Simulation summary

Calculations on the (0 1 0) surface of Ba2CN2I2 (space group C2/m) (thickness t = 11.9 Å) with PET-OMAD-S (machine-learned potential) yield a surface energy σ of 0.25 J/m².
With DFT (PBEsol), we obtain for the (0 1 0) surface of ordered Ge2.5Si1.5C (space group Imm2) (thickness t = 7.3 Å) a surface energy σ of 0.91 J/m².
Calculations on the (001) surface of NiSeS (space group P213) (8.5 Å film) with DFT (r2SCAN) yield a surface energy σ of 0.29 J/m².
Calculations on the (1 1 0) surface of ZnAgPtSc (space group F-43m) (thickness t = 4.5 Å) with DFT (LDA) (remark: doubtful: it includes the strain energy of another functional's geometry) yield a surface energy σ of 1.61 J/m².
With HISS, we obtain for the (1 0 0) surface of GaIn2PSb2 (space group I-4m2) (thickness t = 10.9 Å) (remark: doubtful: it includes the strain energy of another functional's geometry) a surface energy σ of 0.57 J/m².
Calculations on the (110) surface of CsK2Sb (space group Fm-3m) (9.1 Å film) with DFT (r2SCAN) yield a surface energy σ of 0.33 J/m².
With DFT (r2SCAN), we obtain for the (0 1 0) surface of TaAgRb2S4 (space group Fddd) (thickness t = 10.1 Å) a surface energy σ of 0.25 J/m².
Calculations on the (0 0 1) surface of CuScBaTe3 (space group P21/m) (thickness t = 9.2 Å) with DFT (PBEsol) yield a surface energy σ of 0.34 J/m².
With r2SCAN+SOC, we obtain for the (010) surface of LaYIrGa (space group Amm2) (6.2 Å film) a surface energy σ of 1.06 J/m².
With r2SCAN+D4, we obtain for the (1 0 0) surface of AlZnLa (space group Imm2) (thickness t = 4.6 Å) a surface energy σ of 1.24 J/m².
With PET-MAD-S 1.6 (machine-learned potential), we obtain for the (1 1 0) surface of Al4PtIr3 (space group P4/mmm) (thickness t = 8.2 Å) a surface energy σ of 2.16 J/m².
With DFT (PBEsol), we obtain for the (0 0 1) surface of Bi2Ir (space group C2/m) (thickness t = 5.8 Å) (remark: doubtful: the cells may differ in a second way, such as a distortion that only some of them made, so their differences needn't come from the stated change) a surface energy σ of 0.55 J/m².
Calculations on the (10-10) surface of Pt5Co (space group P-62m) (thickness t = 12.3 Å) with MEAM (force field) yield a surface energy σ of 2.32 J/m².
With PET-OMat-S (machine-learned potential), we obtain for the (11-20) surface of Ga2Al2N3P (space group R3m) (6.5 Å film) a surface energy σ of 0.96 J/m².
Calculations on the (1 1 0) surface of ruthenia (RuO2) (space group C2/m) (thickness t = 9.0 Å) with DFT (LDA) (remark: doubtful: it includes the strain energy of another functional's geometry) yield a surface energy σ of 2.07 J/m².
Calculations on the (001) surface of Ca2Ni (space group Cmcm) (11.9 Å film) with DFT (r2SCAN) yield a surface energy σ of 0.71 J/m².
Calculations on the (0 0 1) surface of CoAsTe (space group P213) (thickness t = 14.8 Å) with hybrid DFT (HSE06) yield a surface energy σ of 0.91 J/m².
Calculations on the (110) surface of RhCu8 (space group I4/mmm) (16.1 Å film) with PET-MAD-S 1.6 (machine-learned potential) yield a surface energy σ of 1.77 J/m².
With DFT (r2SCAN), we obtain for the (0 1 0) surface of Al2IrHf (space group Cmcm) (thickness t = 9.6 Å) a surface energy σ of 1.99 J/m².
With DFT (PBEsol), we obtain for the (10-10) surface of YRh4Ga2Al (space group R-3m) (3.7 Å film) a surface energy σ of 1.93 J/m².
Calculations on the (1 0 0) surface of Hg3STe2 (space group Imm2) (thickness t = 6.7 Å) with optPBE-vdW yield a surface energy σ of 0.25 J/m².
With DFT (r2SCAN), we obtain for the (11-20) surface of SnPb2S2Te (space group P-3m1) (thickness t = 6.4 Å) a surface energy σ of 0.50 J/m².
With PET-OMat-S (machine-learned potential), we obtain for the (10-11) surface of Ag2Cu5 (space group R-3m) (11.5 Å film) a surface energy σ of 0.98 J/m².
Calculations on the (0 1 0) surface of InRuZr (space group Cmcm) (thickness t = 11.8 Å) with PET-OMat-S (machine-learned potential) yield a surface energy σ of 0.62 J/m².
Calculations on the (1 0 0) surface of HgPdCs2Cl6 (space group I4/mmm) (thickness t = 7.4 Å) with r2SCAN+SOC (remark: doubtful: it includes the strain energy of another functional's geometry) yield a surface energy σ of 0.17 J/m².
With rMS-RPBEl, we obtain for the (1 1 0) surface of Ni2V3 (space group I4/mmm) (thickness t = 7.0 Å) (remark: doubtful: it includes the strain energy of another functional's geometry) a surface energy σ of 2.86 J/m².
Calculations on the (0 1 0) surface of In2Sr3As4 (space group C2/m) (thickness t = 8.7 Å) with hybrid DFT (HSE06) yield a surface energy σ of 0.68 J/m².
Calculations on the (1 1 0) surface of copper germanium sulphide (Cu2GeS3) (space group Cmc21) (thickness t = 11.1 Å) with SevenNet-0 (machine-learned potential) yield a surface energy σ of 0.34 J/m².
Calculations on the (1 0 0) surface of ordered HgSe0.5Te0.5 (space group Pmn21) (thickness t = 6.7 Å) with LAK (remark: doubtful: it includes the strain energy of another functional's geometry) yield a surface energy σ of 0.18 J/m².
With PET-OMat-S (machine-learned potential), we obtain for the (1 0 0) surface of ordered SrS0.2Se0.8 (space group I4/mmm) (thickness t = 8.7 Å) a surface energy σ of 0.68 J/m².
With r2SCAN+rVV10, we obtain for the (010) surface of MgCd2ZnO4 (space group C2/m) (6.3 Å film) (remark: doubtful: it includes the strain energy of another functional's geometry) a surface energy σ of 1.77 J/m².
With MACE-MPA-0 (machine-learned potential), we obtain for the (1 0 0) surface of Sn2YMg (space group I4/mmm) (thickness t = 4.5 Å) a surface energy σ of 0.63 J/m².